Simulation summary

## WMoGe₂, film, in (112̄0) orientation,, ca. 10 Å thick, outermost germanium exchanged for silicon
PBEsol results
nearest-neighbor distance averaged over all atoms: 2.484 angstrom
thickness d from the bottommost to the topmost atom: 7.715 angstrom
nearest-neighbor distance between a substituted site and the rest of the film: 2.408 angstrom

## monoclinic Sc₃GaN₄ in C2/m, no. 12, (010) surface plane, film 4.7 angstroms in thickness
r2SCAN+rVV10+SOC results
E_vac − E_CBM: 3.00 eV

## rhombohedral Mg₄Pt₃ in R3̄m, no. 166
r2SCAN results
density of electronic states g(E) within roughly 0.4 eV on either side of the Fermi level: 0.301 states/eV per atom

## rhombohedral Hg₂Zn₂Se₃Te in R3m, no. 160, Te-site Sb (Sb_Te), 1/4 substitution
HSE06 results
remark: doubtful
net spin magnetic moment per cell: 0.000 μB
maximum local spin moment: 0.001 μB

## rhombohedral CsAcTe₂ in R3̄m, no. 166, (112̄0) surface plane, film 9.7 angstroms in thickness
HSE06 results
E_vac − E_CBM: 2.09 eV

## hexagonal Zr₆ZnSb₂ in P6̄2m, no. 189
BEEF-vdW results
remark: doubtful: it includes the strain energy of another functional's geometry
heat of formation: -0.51 eV per atom

## tetragonal Pt₈Sn in I4/mmm, no. 139, (001) surface plane, film 7.9 angstroms in thickness
mBEEF results
remark: doubtful: it includes the strain energy of another functional's geometry
γ_surf: 1.75 J m-2

## Zr3InN in Cmcm, neutral Zr vacancy (15-fold site), 30-atom cell, from the pure elements
optB88-vdW results
remark: doubtful: it includes the strain energy of another functional's geometry
ΔEf: 3.08 eV

## trigonal Ba₂SeH₂ in P3̄m1, no. 164, (101̄1) surface plane, film 17.3 angstroms in thickness
r2SCAN results
γ_surf: 0.70 J m-2

## rhombohedral MgCrO₃ in R3̄, no. 148, (101̄1) surface plane, film 8.2 angstroms in thickness
HSEsol results
magnetic moment: 0.40 Bohr magnetons per atom

## Na2YAgI6 in R3, neutral I vacancy (4-fold site), 30-atom cell, from the pure elements
r2SCAN results
ΔEf: 3.22 eV

## orthorhombic Sc₃Ir₂Cu in Cmmm, no. 65
PBEsol results
density of electronic states g(E) within roughly 0.2 eV on either side of the Fermi level: 0.528 states/eV per atom
Hill shear modulus: 61.59 GPa
isotropic Young's modulus in the Voigt–Reuss–Hill (VRH) scheme: 162.4 GPa
Hill-averaged Poisson ratio: 0.318
polycrystalline longitudinal sound velocity: 4.837 km/s
isotropic aggregate VS: 2.497 km/s